Computed values

Mg₃Cu₃In (space group R3̄m, rhombohedral) by DFT (LDA) -> energy of formation -0.03 eV/atom
ScOBr (scandium oxybromide) (space group C2/m, monoclinic) by N12 (remark: doubtful: it includes the strain energy of another functional's geometry) -> energy of formation -2.68 eV/atom
LiKSSe4 (space group I-4) by MS-B86bl -> energy of formation -0.29 eV/atom
NaIF₂ (space group P6₃/mmc, hexagonal) by PET-MAD-S 1.6+D3(BJ) (machine-learned potential) -> energy of formation -1.99 eV/atom
Hg4SSeTe2 (space group R3m) by DFT (LDA) (remark: doubtful: it includes the strain energy of another functional's geometry) -> energy of formation -0.14 eV/atom
KNaIn₂Si₂ (space group P4mm, tetragonal) by DFT (LDA) -> energy of formation 0.00 eV/atom
ordered W₀.₅Mo₀.₅Ge₂ (space group Cmmm, orthorhombic) by DFT-PBEsol -> energy of formation -0.14 eV/atom
BaMg₂O₃ (space group Immm, orthorhombic) by hybrid DFT (HSE06) -> energy of formation -2.72 eV/atom
RuNiGaAl (space group Pmmm, orthorhombic) by r2SCAN+rVV10 -> energy of formation -0.60 eV/atom
Pt₆AgSb (space group Fm3̄m, cubic) by DFT-PBEsol -> energy of formation -0.11 eV/atom
TiPtCu₂ (space group I4/mmm, tetragonal) by OFR2 -> energy of formation -0.44 eV/atom
Zr₄CdAg (space group P4/mmm, tetragonal) by optB86b-vdW (remark: doubtful: it includes the strain energy of another functional's geometry) -> energy of formation -0.12 eV/atom
Mg₄LaY (space group F4̄3m, cubic) by DFT (LDA) -> energy of formation -0.08 eV/atom
ordered MgIn₀.₇₅Ga₀.₂₅ (space group P4/mmm, tetragonal) by hybrid DFT (HSE06) (remark: doubtful: it includes the strain energy of another functional's geometry) -> energy of formation -0.11 eV/atom
IrRe3 (space group Pm-3m) by hybrid DFT (HSE06) (remark: doubtful: it includes the strain energy of another functional's geometry) -> energy of formation -0.12 eV/atom
Ba2AlNbO6 (space group Fm-3m) by rSCAN -> energy of formation -3.23 eV/atom
AsNbO₄ (space group I4₁/a, tetragonal) by DFT-PBEsol -> energy of formation -1.88 eV/atom
Ti₂Ru₃IrAl₂ (space group P4/mmm, tetragonal) by r2SCAN+SOC -> energy of formation -0.90 eV/atom
Ca2Ga3Si (space group Cm) by BLYP (remark: doubtful: it includes the strain energy of another functional's geometry) -> energy of formation -0.39 eV/atom
MgScRhSn (space group F4̄3m, cubic) by AM05 -> energy of formation -0.51 eV/atom
CsNaLi₂Te₂ (space group P4mm, tetragonal) by hybrid DFT (HSE06) -> energy of formation -1.14 eV/atom
BaLaCuS₂Se (space group Cmcm, orthorhombic) by DFT (r2SCAN) -> energy of formation -1.95 eV/atom
Rb₂Mg₂AsBi (space group P4mm, tetragonal) by DFT-PBEsol -> energy of formation -0.56 eV/atom
TiTe₂ (titanium ditelluride) (space group P6₃/mmc, hexagonal) by SCAN (remark: doubtful: it includes the strain energy of another functional's geometry) -> energy of formation -0.67 eV/atom; vs observed: TiTe2 (P-3m1): formation enthalpy -50.9 kcal/mol, or -0.736 eV/atom